Relaxed structures from a DFT study of Nb on Hf's site near the interface of amorphous HfO2 on amorphous SiO2

They can include metastable forms and reference structures, such as a clean host or a free molecule. Learned potentials proposed many of the starting structures, and made any amorphous part.

A periodic cell (Hf39NbO150Si35, charge -3), relaxed in r2SCAN:
225
Lattice="11 0 0 0 11 0 0 0 24.3671" pbc="T T T"
Nb 3.804 0.015 0.076
O 7.057 3.694 0.053
Si 8.057 2.418 0.217
Hf 7.86 7.396 0.234
O 0.673 9.03 0.474
O 1.125 3.412 0.579
O 7.14 1.29 0.97
O 9.337 2.888 1.121
Hf 4.159 7.784 1.108
Hf 10.583 4.742 1.215
O 6.104 7.832 1.391
O 2.069 0.246 1.517
O 8.645 5.87 1.543
O 8.802 8.69 1.492
Hf 0.077 10.64 1.514
Hf 7.217 10.156 1.568
O 4.286 1.214 1.68
O 9.134 0.146 2.036
Hf 2.435 2.292 1.987
O 0.619 5.964 2.372
O 3.357 6.507 2.527
O 2.955 8.836 2.524
O 4.249 3.463 2.64
O 0.253 1.438 2.873
Hf 5.747 2.051 2.875
Hf 3.699 10.614 2.919
O 7.443 3.095 3.009
O 0.151 9.125 2.996
O 5.878 10.982 2.961
Hf 9.277 1.91 3.099
O 9.812 4.203 3.266
Hf 7.906 5.053 3.272
O 1.563 3.574 3.384
Hf 1.612 7.658 3.447
Hf 9.295 8.354 3.428
O 7.486 9.258 3.469
O 5.983 5.535 3.727
O 2.789 1.256 3.849
Hf 4.001 5.13 3.776
O 8.159 0.679 4.359
Hf 0.382 4.979 4.396
O 8.265 6.751 4.421
O 10.773 7.045 4.451
O 5.539 1.622 4.834
O 2.158 5.961 4.751
O 4.411 9.968 4.828
Hf 1.233 1.99 4.883
Hf 6.445 10.236 4.869
O 10.033 2.37 5.12
O 2.071 8.654 5.206
O 9.446 9.127 5.343
O 3.937 3.88 5.439
O 0.307 0.214 5.477
O 7.627 4.455 5.506
O 6.106 8.266 5.546
O 4.441 6.356 5.603
Hf 6.51 6.327 5.706
O 1.292 3.823 5.865
Hf 9.243 0.295 5.996
O 10.182 5.262 6.137
Hf 4.015 8.41 6.142
Hf 9.777 7.279 6.245
Hf 4.457 2.172 6.405
Hf 9.059 3.571 6.538
O 2.46 1.582 6.577
Hf 2.752 5.108 6.665
Hf 0.965 9.825 6.727
O 7.324 10.602 6.674
O 8.422 1.762 7.133
O 8.014 6.79 7.126
O 0.393 7.904 7.268
O 2.811 9.667 7.428
O 4.906 0.452 7.504
O 3.186 6.955 7.578
O 9.93 10.191 7.609
O 5.95 2.8 7.677
O 5.063 8.699 7.917
O 3.42 3.591 8
O 0.01 2.938 8.052
O 1.265 5.449 8.119
O 5.794 5.689 8.114
Hf 6.819 0.882 8.192
O 0.996 0.221 8.389
Hf 1.785 2.042 8.457
O 8.79 4.145 8.494
Hf 1.671 7.373 8.864
Hf 7.769 5.928 8.958
Hf 4.017 10.285 8.979
Hf 10.822 4.535 9.229
Hf 5.103 3.931 9.267
Hf 4.883 7.304 9.319
O 9.743 6.378 9.366
O 3.334 1.202 9.532
Hf 10.276 10.613 9.525
O 8.452 1.002 9.609
O 6.118 10.377 9.588
O 3.192 8.449 9.742
O 0.444 8.863 9.727
O 6.926 7.489 9.846
O 3.792 5.72 9.96
O 5.965 2.105 10.111
O 6.884 4.521 10.214
O 1.411 3.506 10.284
Hf 8.001 2.785 10.517
O 1.074 6.258 10.59
O 9.063 9.19 10.566
O 0.053 0.915 10.789
O 9.845 3.612 10.9
Hf 10.383 7.604 10.945
Hf 7.085 9.289 10.944
O 4.016 3.57 11.049
O 5.155 8.268 11.321
O 3.92 10.529 11.302
Hf 4.259 1.605 11.394
Hf 2.585 4.986 11.424
Hf 0.303 2.521 11.808
O 9.044 6.565 12.088
Si 4.201 9.234 12.215
O 7.333 10.763 12.214
O 2.411 1.829 12.333
O 7.922 2.3 12.401
O 0.271 8.122 12.615
O 1.022 4.271 12.941
O 5.474 1.507 12.95
O 3.502 5.833 12.979
O 7.27 8.155 13.035
O 2.94 8.611 13.029
Si 7.035 1.101 13.05
Si 8.417 7.055 13.458
O 5.189 9.689 13.461
O 0.304 1.782 13.688
Si 1.849 1.372 13.804
O 2.016 10.806 14.004
Si 0.03 7.693 14.133
Si 6.162 8.631 14.175
O 9.651 4.114 14.298
O 7.746 5.882 14.344
Si 4.334 5.982 14.333
Si 0.241 4.584 14.352
O 5.353 7.261 14.432
O 9.443 7.865 14.437
Si 2.336 9.296 14.378
O 0.386 6.175 14.489
O 7.502 0.864 14.594
O 5.12 4.573 14.588
O 2.755 2.146 14.884
O 1.013 8.621 15.009
Si 8.457 4.725 15.23
O 7.043 9.347 15.342
O 3.422 9.274 15.574
O 3.421 6.195 15.676
O 7.248 3.789 15.827
O 0.797 4.013 15.759
Si 7.674 10.817 15.789
Si 5.616 3.877 15.968
O 4.925 2.427 16.261
Si 3.363 1.987 16.367
O 9.215 10.879 16.352
O 9.286 5.356 16.474
O 0.28 1.597 16.674
O 3.026 0.504 16.898
Si 3.31 9.928 17.043
O 6.793 0.259 17.063
Si 0.902 3.064 17.053
Si 4.134 6.155 17.134
O 5.046 4.8 17.198
O 2.498 2.953 17.349
Si 10.08 0.777 17.407
O 5.195 7.357 17.354
O 4.703 9.855 17.764
O 7.53 6.532 17.901
O 2.304 9.036 17.94
Si 8.924 5.786 17.986
O 9.18 1.959 18.104
Si 6.13 10.344 18.202
O 3.009 6.414 18.261
O 0.16 3.576 18.419
Si 6.376 7.467 18.456
O 6.953 8.976 18.488
O 10.049 6.732 18.622
O 10.772 10.868 18.575
O 8.704 4.448 18.849
Si 9.687 3.192 19.037
Si 2.579 7.819 18.994
O 5.949 0.202 19.539
O 8.546 10.952 19.671
O 1.24 7.501 19.772
O 5.9 6.96 19.914
Si 10.665 7.373 19.976
O 3.705 8.311 20.049
Si 10.046 10.454 19.985
O 10.081 8.863 20.205
Si 7.228 0.349 20.504
O 9.621 2.891 20.634
O 7.227 1.885 20.931
Si 4.753 7.462 20.966
O 10.374 6.419 21.239
O 10.588 0.257 21.273
Si 8.338 2.807 21.646
O 3.923 6.224 21.565
O 7.24 10.266 21.661
O 7.637 4.229 21.909
O 5.459 8.353 22.097
O 1.096 2.039 22.506
Si 0.447 0.528 22.639
O 1.559 10.312 22.601
Si 6.148 9.703 22.702
O 2.493 4.33 22.81
O 5.086 4.284 22.823
Si 10.623 6.823 22.818
O 1.065 7.634 22.759
Si 3.811 5.301 22.908
O 5.013 10.802 22.887
O 8.65 2.115 23.081
Si 6.633 4.614 23.142
O 9.359 7.665 23.304
Si 1.923 2.995 23.535
O 6.823 6.148 23.464
Si 1.589 8.961 23.549
O 10.705 5.516 23.781
O 10.704 0.444 24.048
O 3.167 8.977 24.036
O 7.105 9.344 23.968
O 3.077 2.111 24.242
O 3.841 6.243 24.198

A periodic cell (Hf39NbO150Si35, charge -2, net moment 1 μB), relaxed in r2SCAN:
225
Lattice="11 0 0 0 11 0 0 0 24.3671" pbc="T T T"
Nb 3.529 0.039 0.038
O 7.03 3.733 0.046
Si 8.036 2.455 0.198
Hf 7.995 7.386 0.171
O 0.683 9.003 0.503
O 1.152 3.442 0.564
O 7.136 1.334 0.988
O 9.334 2.902 1.084
Hf 4.201 7.706 1.079
Hf 10.614 4.747 1.232
O 6.159 8.069 1.247
O 2.004 0.317 1.489
O 8.682 5.86 1.507
O 8.896 8.662 1.478
Hf 7.308 10.12 1.487
Hf 0.039 10.633 1.524
O 4.252 1.239 1.639
O 9.104 0.14 1.988
Hf 2.481 2.368 1.958
O 0.632 5.993 2.372
O 3.393 6.514 2.529
O 3.014 8.848 2.463
O 4.284 3.471 2.627
Hf 5.769 2 2.761
O 5.822 10.856 2.788
O 0.181 1.394 2.891
Hf 3.662 10.655 2.935
O 7.417 3.126 2.985
O 0.186 9.15 3.012
Hf 9.246 1.926 3.079
O 1.525 3.573 3.333
O 9.822 4.202 3.255
Hf 7.918 5.058 3.257
Hf 1.653 7.676 3.439
Hf 9.337 8.347 3.439
O 7.538 9.274 3.409
O 6.009 5.608 3.674
O 2.731 1.264 3.797
Hf 4.051 5.136 3.783
O 8.127 0.689 4.306
Hf 0.392 5.003 4.388
O 8.3 6.757 4.405
O 10.815 7.065 4.463
O 5.496 1.525 4.716
O 2.189 5.956 4.725
O 4.4 9.979 4.79
Hf 6.437 10.244 4.788
Hf 1.185 1.989 4.857
O 10.003 2.365 5.1
O 2.097 8.662 5.173
O 9.445 9.125 5.339
O 3.949 3.861 5.405
O 0.294 0.212 5.468
O 7.623 4.468 5.467
O 6.109 8.284 5.484
O 4.476 6.34 5.601
Hf 6.538 6.352 5.69
O 1.293 3.823 5.826
Hf 9.221 0.289 5.969
O 10.177 5.263 6.114
Hf 4.026 8.412 6.129
Hf 4.46 2.134 6.336
Hf 9.793 7.279 6.254
O 2.456 1.577 6.53
Hf 9.045 3.575 6.522
O 7.295 10.612 6.605
Hf 2.761 5.099 6.654
Hf 0.967 9.845 6.732
O 8.411 1.758 7.105
O 8.016 6.798 7.117
O 0.407 7.921 7.256
O 2.827 9.678 7.395
O 4.898 0.446 7.472
O 3.176 6.957 7.539
O 5.938 2.787 7.614
O 9.919 10.213 7.593
O 5.072 8.681 7.893
O 0.02 2.936 8.024
O 3.417 3.579 7.97
O 1.267 5.443 8.08
O 5.797 5.682 8.108
Hf 6.809 0.877 8.165
O 1.003 0.214 8.382
Hf 1.796 2.041 8.428
O 8.793 4.143 8.47
Hf 1.675 7.361 8.854
Hf 7.77 5.924 8.957
Hf 4.023 10.282 8.963
Hf 5.105 3.918 9.232
Hf 10.834 4.529 9.213
O 9.752 6.374 9.338
Hf 4.887 7.298 9.313
O 3.336 1.2 9.507
Hf 10.269 10.605 9.521
O 8.449 0.991 9.579
O 6.119 10.367 9.555
O 3.194 8.449 9.711
O 0.443 8.847 9.72
O 6.926 7.487 9.833
O 3.774 5.728 9.949
O 5.963 2.099 10.06
O 6.885 4.507 10.19
O 1.415 3.494 10.273
Hf 8.007 2.776 10.491
O 1.068 6.222 10.554
O 9.07 9.184 10.57
O 0.038 0.901 10.788
O 9.848 3.602 10.872
Hf 10.383 7.58 10.937
Hf 7.088 9.29 10.931
O 4.02 3.575 11.025
O 5.155 8.274 11.307
O 3.92 10.532 11.277
Hf 4.249 1.608 11.375
Hf 2.584 4.983 11.427
Hf 0.301 2.513 11.798
O 9.001 6.566 12.046
Si 4.205 9.245 12.203
O 7.322 10.78 12.175
O 2.409 1.826 12.326
O 7.922 2.308 12.375
O 0.324 7.966 12.611
O 5.471 1.523 12.921
O 0.988 4.262 12.949
Si 7.031 1.113 13.021
O 3.456 5.835 13.015
O 7.278 8.182 13.032
O 2.949 8.626 13.022
Si 8.408 7.055 13.435
O 5.195 9.71 13.441
O 0.301 1.769 13.68
Si 1.849 1.37 13.8
O 2.025 10.807 14.021
Si 0.064 7.618 14.146
Si 6.155 8.645 14.163
O 9.607 4.133 14.294
O 7.711 5.898 14.323
Si 0.211 4.538 14.373
Si 4.306 6.011 14.361
O 5.338 7.281 14.41
O 9.47 7.824 14.407
Si 2.349 9.295 14.382
O 7.5 0.866 14.561
O 5.083 4.601 14.617
O 0.41 6.119 14.597
O 2.745 2.161 14.878
O 1.029 8.597 14.989
Si 8.416 4.748 15.223
O 7.016 9.358 15.344
O 3.443 9.275 15.578
O 3.453 6.264 15.742
O 7.223 3.801 15.823
O 0.696 3.868 15.766
Si 7.643 10.83 15.767
Si 5.598 3.911 15.992
O 4.906 2.466 16.281
Si 3.355 2.008 16.36
O 9.167 10.864 16.358
O 9.206 5.396 16.482
O 0.255 1.459 16.84
O 3.065 0.516 16.879
O 6.762 0.321 17.027
Si 3.349 9.949 17.038
Si 0.857 2.968 17.086
O 5.066 4.839 17.235
Si 4.196 6.222 17.188
O 2.458 2.926 17.358
O 5.301 7.388 17.41
Si 9.987 0.681 17.503
O 4.727 9.871 17.801
Si 8.94 5.755 18.027
O 2.326 9.097 17.952
O 7.611 6.603 18.132
Si 6.147 10.424 18.202
O 9.115 1.85 18.256
O 3.098 6.514 18.341
O 0.118 3.52 18.43
Si 6.44 7.576 18.547
O 7.019 9.091 18.505
O 10.165 6.605 18.621
O 10.448 10.679 18.693
O 8.679 4.39 18.842
Si 2.605 7.916 19.037
Si 9.666 3.146 19.079
O 5.973 0.319 19.511
O 1.243 7.624 19.78
O 5.922 7.185 20.032
Si 10.7 7.292 19.98
O 3.674 8.453 20.139
Si 9.923 10.294 20.189
O 9.938 8.686 20.308
O 8.409 10.797 20.386
Si 7.032 0.567 20.688
O 9.69 2.918 20.692
O 7.231 2.152 20.778
Si 4.751 7.654 21.061
O 10.539 6.265 21.215
O 10.819 0.038 21.308
Si 8.362 2.916 21.641
O 3.961 6.396 21.678
O 7.765 4.372 21.979
O 6.395 0.043 22.053
O 5.422 8.616 22.182
O 1.062 2.07 22.505
Si 0.507 0.533 22.69
O 5.141 4.316 22.696
O 1.085 7.691 22.701
O 2.524 4.362 22.755
Si 10.731 6.74 22.77
Si 3.861 5.31 22.892
O 1.782 10.447 22.882
O 8.566 2.115 23.046
Si 6.188 9.779 23.018
Si 6.654 4.682 23.139
O 9.427 7.535 23.213
Si 1.913 3.052 23.496
O 6.756 6.216 23.515
Si 1.627 8.917 23.61
O 10.848 5.492 23.79
O 7.558 9.347 23.762
O 10.674 0.419 24.037
O 3.199 8.794 24.022
O 3.055 2.146 24.182
O 3.917 6.099 24.285
O 5.414 10.334 24.323

A periodic cell (Hf39NbO150Si35, charge -3, net moment 2 μB), relaxed in r2SCAN:
225
Lattice="11 0 0 0 11 0 0 0 24.3671" pbc="T T T"
Si 8.199 2.376 0.104
Hf 7.763 7.278 0.189
O 7.382 1.056 0.539
O 1.051 3.442 0.552
O 0.807 8.973 0.634
Hf 4.107 7.733 1.018
O 9.336 2.865 1.178
Hf 10.55 4.791 1.218
O 4.932 9.78 1.181
O 6.01 7.315 1.254
O 2.076 0.321 1.486
O 8.617 5.781 1.469
O 8.666 8.644 1.48
Hf 7.228 10.228 1.49
Hf 0.109 10.62 1.522
O 4.304 1.327 1.656
Hf 2.397 2.36 1.965
O 9.161 0.11 2.105
O 0.56 5.994 2.421
O 3.266 6.576 2.499
O 2.905 8.921 2.506
O 4.096 3.58 2.615
O 0.269 1.433 2.893
O 7.353 3.026 2.922
Hf 3.799 10.623 2.857
O 5.974 0.223 2.963
O 0.069 9.161 3.044
Hf 9.287 1.898 3.111
Hf 5.565 2.211 3.082
Hf 7.844 5.016 3.191
O 9.742 4.218 3.301
O 1.49 3.594 3.38
Hf 1.557 7.734 3.424
Hf 9.2 8.403 3.418
O 7.388 9.32 3.417
O 5.925 5.47 3.716
O 2.854 1.299 3.815
Hf 3.922 5.226 3.77
O 8.18 6.758 4.293
O 8.183 0.695 4.406
Hf 0.332 5.019 4.401
O 10.719 7.096 4.477
O 4.426 10.022 4.743
O 2.117 6.01 4.757
Hf 1.251 2.014 4.874
Hf 6.467 10.342 4.856
O 5.56 1.659 4.989
O 10.048 2.391 5.132
O 2.075 8.696 5.194
O 3.926 3.914 5.425
O 9.333 9.141 5.354
O 0.317 0.231 5.483
O 7.605 4.459 5.455
O 6.098 8.33 5.522
O 4.437 6.42 5.568
Hf 6.513 6.384 5.609
O 1.28 3.855 5.854
Hf 9.258 0.316 6.032
Hf 4.03 8.459 6.12
O 10.155 5.301 6.152
Hf 9.78 7.334 6.269
Hf 4.426 2.248 6.509
Hf 9.032 3.603 6.508
O 2.443 1.62 6.599
Hf 2.73 5.139 6.657
Hf 1.003 9.854 6.723
O 7.325 10.63 6.697
O 8.421 1.794 7.14
O 7.98 6.787 7.076
O 0.413 7.937 7.265
O 2.855 9.738 7.389
O 4.907 0.493 7.519
O 3.174 6.995 7.553
O 9.949 10.182 7.616
O 5.955 2.845 7.744
O 5.064 8.721 7.908
O 3.418 3.631 8.012
O 0.011 2.952 8.06
O 1.262 5.466 8.111
Hf 6.824 0.906 8.197
O 5.756 5.706 8.161
O 1.012 0.221 8.403
Hf 1.765 2.053 8.494
O 8.783 4.168 8.477
Hf 7.75 5.944 8.925
Hf 1.672 7.381 8.869
Hf 4.024 10.319 8.984
Hf 10.808 4.556 9.219
Hf 5.097 3.974 9.313
O 9.731 6.412 9.325
Hf 4.875 7.329 9.308
O 3.348 1.239 9.548
Hf 10.283 10.614 9.53
O 8.454 1.016 9.61
O 6.112 10.399 9.582
O 3.179 8.488 9.719
O 0.448 8.868 9.735
O 6.923 7.512 9.824
O 3.753 5.765 9.979
O 5.964 2.134 10.161
O 6.895 4.55 10.224
O 1.41 3.519 10.287
Hf 8.001 2.805 10.514
O 1.044 6.252 10.577
O 9.067 9.201 10.571
O 0.072 0.937 10.765
O 9.847 3.629 10.89
Hf 10.377 7.603 10.938
Hf 7.084 9.299 10.928
O 4.01 3.603 11.088
O 5.145 8.29 11.31
O 3.921 10.556 11.315
Hf 4.274 1.63 11.421
Hf 2.562 5.005 11.438
Hf 0.299 2.532 11.808
O 9.043 6.55 12.061
Si 4.205 9.257 12.22
O 7.327 10.783 12.175
O 2.409 1.836 12.343
O 7.946 2.313 12.397
O 0.297 8.075 12.61
O 0.999 4.278 12.941
Si 7.061 1.109 13.037
O 5.498 1.523 12.977
O 3.45 5.854 13.009
O 7.279 8.159 12.996
O 2.959 8.634 13.055
Si 8.419 7.052 13.428
O 5.209 9.7 13.457
O 0.297 1.771 13.679
Si 1.846 1.374 13.811
O 2.035 10.814 14.043
Si 0.053 7.676 14.135
Si 6.171 8.616 14.145
O 9.626 4.14 14.279
O 7.713 5.891 14.3
Si 4.313 5.995 14.343
Si 0.219 4.581 14.354
O 5.355 7.255 14.399
O 9.457 7.847 14.408
Si 2.366 9.306 14.417
O 0.405 6.165 14.534
O 7.588 0.82 14.55
O 5.075 4.572 14.586
O 2.744 2.16 14.892
O 1.032 8.616 15.009
Si 8.42 4.741 15.199
O 7.062 9.296 15.315
O 3.458 9.283 15.617
O 0.741 3.949 15.744
O 3.457 6.248 15.716
Si 7.703 10.759 15.739
O 7.227 3.777 15.773
Si 5.603 3.888 15.961
O 4.899 2.454 16.29
O 9.233 10.732 16.326
Si 3.344 1.994 16.377
O 9.196 5.408 16.453
O 0.277 1.494 16.65
O 3.035 0.505 16.901
O 6.774 0.258 16.953
Si 0.852 2.986 17.025
Si 3.345 9.939 17.092
O 5.105 4.844 17.193
Si 4.201 6.204 17.16
Si 10.091 0.643 17.375
O 2.444 2.93 17.357
O 5.259 7.408 17.406
O 4.704 9.938 17.9
O 9.112 1.783 18.018
Si 8.881 5.7 18.008
O 2.329 9.032 17.963
O 7.569 6.577 18.09
Si 6.18 10.428 18.185
O 3.083 6.429 18.296
O 0.049 3.476 18.355
Si 6.414 7.56 18.541
O 7.01 9.064 18.476
O 10.775 10.768 18.566
O 8.561 4.281 18.702
O 10.103 6.463 18.695
Si 9.571 3.052 18.92
Si 2.579 7.811 19.02
O 6.183 0.372 19.471
O 1.235 7.43 19.744
O 5.905 7.14 20.015
Si 10.674 7.24 19.994
Si 10.193 10.315 20.035
O 8.732 10.963 20.01
O 3.638 8.328 20.127
O 10.031 8.72 20.092
O 9.519 2.724 20.497
Si 7.28 0.178 20.638
Si 4.664 7.444 21.029
O 10.414 6.386 21.323
O 0.041 10.899 21.277
O 7.259 1.556 21.431
O 3.894 6.112 21.479
O 6.984 9.86 21.477
Si 8.368 2.709 21.644
O 7.513 4.067 21.719
O 5.167 8.238 22.338
O 1.057 1.988 22.52
Si 0.628 0.408 22.717
O 2.405 4.318 22.717
O 0.981 7.871 22.734
Si 6.017 9.572 22.733
O 5.036 4.212 22.811
Si 3.764 5.232 22.852
Si 10.621 6.959 22.863
O 5.023 10.796 22.939
Si 6.615 4.498 23.022
O 1.967 10.455 23.042
O 9.042 2.363 23.063
O 6.912 6.031 23.266
O 9.289 7.711 23.295
Si 1.826 3.032 23.499
Si 1.887 8.809 23.791
O 10.78 5.681 23.873
O 10.694 0.279 24.008
O 6.997 9.242 23.986
O 3.759 6.166 24.142
O 3.009 2.21 24.217
O 7.095 3.571 24.283
Nb 3.7 0.192 24.356

A periodic cell (Hf39NbO150Si35, charge -3, net moment 2 μB), relaxed in r2SCAN:
225
Lattice="11 0 0 0 11 0 0 0 24.3671" pbc="T T T"
Nb 3.548 0.006 0.049
O 7.038 3.784 0.034
Hf 8.011 7.394 0.147
Si 8.018 2.49 0.202
O 1.155 3.435 0.546
O 0.691 9.004 0.491
O 7.122 1.399 1.028
O 9.327 2.914 1.085
Hf 4.194 7.772 1.106
Hf 10.626 4.72 1.237
O 6.176 8.079 1.238
O 1.917 0.413 1.477
O 8.685 5.856 1.502
O 8.885 8.656 1.475
Hf 7.256 10.1 1.453
Hf 0.025 10.638 1.5
O 4.248 1.221 1.66
O 9.071 0.137 1.946
Hf 2.515 2.389 1.918
O 0.631 5.989 2.372
O 2.938 8.86 2.484
O 4.292 3.488 2.636
O 3.396 6.543 2.556
Hf 5.761 1.991 2.763
O 5.828 10.865 2.808
Hf 3.637 10.647 2.927
O 0.098 1.336 2.977
O 7.39 3.149 3.015
O 0.162 9.146 3.008
Hf 9.197 1.897 3.063
Hf 7.915 5.07 3.237
O 1.462 3.553 3.294
O 9.801 4.205 3.264
Hf 1.621 7.666 3.438
Hf 9.317 8.351 3.429
O 7.518 9.258 3.407
O 6.007 5.634 3.679
O 2.723 1.284 3.793
Hf 4.056 5.152 3.78
O 8.109 0.666 4.311
Hf 0.379 4.986 4.384
O 8.291 6.753 4.418
O 10.793 7.05 4.461
O 5.494 1.514 4.734
O 2.174 5.94 4.73
Hf 1.156 1.97 4.819
O 4.386 9.958 4.785
Hf 6.426 10.235 4.78
O 9.958 2.357 5.119
O 2.07 8.646 5.198
O 9.44 9.122 5.345
O 3.951 3.867 5.413
O 0.281 0.21 5.496
O 7.588 4.468 5.492
O 6.099 8.282 5.498
O 4.461 6.342 5.608
Hf 6.526 6.351 5.685
O 1.286 3.802 5.814
Hf 9.209 0.295 5.972
O 10.164 5.248 6.123
Hf 4.01 8.409 6.125
Hf 9.772 7.27 6.241
Hf 4.445 2.127 6.324
O 2.448 1.563 6.526
Hf 9.015 3.572 6.513
Hf 2.747 5.091 6.641
O 7.283 10.605 6.611
Hf 0.947 9.826 6.733
O 8.389 1.755 7.12
O 8.004 6.789 7.126
O 0.38 7.904 7.268
O 2.806 9.661 7.408
O 4.878 0.438 7.479
O 5.918 2.776 7.622
O 3.171 6.942 7.553
O 9.903 10.212 7.602
O 5.056 8.677 7.899
O 0.016 2.918 8.045
O 3.399 3.577 7.977
O 1.253 5.434 8.085
O 5.78 5.672 8.121
Hf 6.793 0.863 8.158
O 0.996 0.201 8.4
Hf 1.794 2.029 8.403
O 8.783 4.127 8.485
Hf 1.665 7.352 8.851
Hf 7.758 5.91 8.957
Hf 4.003 10.275 8.963
Hf 5.09 3.909 9.228
Hf 10.826 4.517 9.217
Hf 4.873 7.291 9.31
O 9.735 6.358 9.36
O 3.323 1.197 9.515
Hf 10.261 10.598 9.524
O 8.435 0.976 9.584
O 6.104 10.358 9.561
O 3.182 8.44 9.723
O 0.433 8.839 9.727
O 6.915 7.476 9.839
O 3.762 5.723 9.96
O 5.952 2.091 10.069
O 6.871 4.497 10.194
O 1.406 3.495 10.29
Hf 8.002 2.769 10.476
O 1.062 6.222 10.563
O 9.059 9.171 10.572
O 0.008 0.885 10.82
O 9.84 3.596 10.883
Hf 10.376 7.572 10.939
Hf 7.078 9.282 10.924
O 4.011 3.57 11.034
O 5.148 8.266 11.316
O 3.91 10.527 11.285
Hf 4.247 1.604 11.37
Hf 2.577 4.978 11.429
Hf 0.294 2.508 11.8
O 9.008 6.554 12.068
Si 4.198 9.24 12.206
O 7.314 10.765 12.182
O 2.404 1.82 12.329
O 7.916 2.3 12.364
O 0.312 7.982 12.616
O 5.466 1.515 12.925
Si 7.027 1.107 13.015
O 0.985 4.263 12.957
O 3.456 5.828 13.026
O 7.273 8.173 13.036
O 2.94 8.624 13.026
Si 8.406 7.054 13.446
O 5.186 9.705 13.448
O 0.301 1.779 13.695
Si 1.847 1.372 13.803
O 2.014 10.809 14.03
Si 0.055 7.626 14.148
Si 6.154 8.645 14.165
O 9.61 4.129 14.313
O 7.713 5.899 14.34
Si 0.213 4.542 14.378
Si 4.309 6.008 14.367
O 5.339 7.28 14.42
O 9.463 7.832 14.418
Si 2.341 9.295 14.383
O 7.506 0.87 14.556
O 5.094 4.6 14.626
O 0.401 6.125 14.594
O 2.753 2.157 14.88
O 1.023 8.599 14.996
Si 8.423 4.752 15.239
O 7.025 9.362 15.339
O 3.437 9.274 15.575
O 7.231 3.801 15.839
O 0.713 3.889 15.775
O 3.459 6.257 15.752
Si 7.659 10.834 15.759
Si 5.606 3.907 15.999
O 4.918 2.459 16.28
O 9.186 10.877 16.345
Si 3.365 2.004 16.36
O 9.214 5.407 16.492
O 0.273 1.475 16.822
O 3.07 0.515 16.884
O 6.786 0.32 17.025
Si 3.356 9.947 17.037
Si 0.875 2.98 17.088
O 5.069 4.829 17.244
Si 4.205 6.216 17.197
O 2.477 2.932 17.356
O 5.314 7.376 17.414
Si 10.016 0.685 17.492
O 4.748 9.868 17.769
Si 8.954 5.76 18.041
O 2.34 9.093 17.953
O 7.615 6.591 18.152
Si 6.161 10.42 18.194
O 9.155 1.85 18.263
O 3.109 6.512 18.348
O 0.146 3.523 18.44
O 7.027 9.083 18.497
O 10.174 6.623 18.627
Si 6.445 7.57 18.561
O 10.505 10.67 18.658
O 8.707 4.387 18.844
Si 2.625 7.917 19.046
Si 9.696 3.147 19.095
O 5.98 0.323 19.494
O 1.266 7.614 19.787
O 5.927 7.188 20.042
Si 10.72 7.298 19.991
O 3.698 8.47 20.127
Si 9.963 10.312 20.16
O 9.981 8.706 20.313
O 8.439 10.81 20.275
Si 7.075 0.577 20.641
O 7.276 2.163 20.724
O 9.717 2.938 20.709
Si 4.766 7.687 21.079
O 10.553 6.257 21.209
O 10.82 0.098 21.273
Si 8.368 2.928 21.637
O 3.961 6.442 21.699
O 6.507 0.052 22.02
O 7.753 4.38 21.951
O 5.447 8.666 22.164
O 1.142 2.046 22.511
Si 0.54 0.521 22.675
O 5.135 4.352 22.685
O 1.117 7.635 22.723
O 2.519 4.406 22.75
Si 10.756 6.704 22.776
O 1.757 10.384 22.814
Si 3.859 5.352 22.915
O 8.541 2.136 23.047
Si 6.245 9.815 23.002
Si 6.65 4.713 23.116
O 9.466 7.516 23.212
Si 1.964 3.066 23.494
O 6.766 6.25 23.465
Si 1.641 8.899 23.599
O 7.615 9.307 23.708
O 10.837 5.444 23.782
O 10.672 0.416 24.001
O 3.214 8.776 24
O 3.148 2.246 24.201
O 3.931 6.126 24.311
O 5.581 10.405 24.326
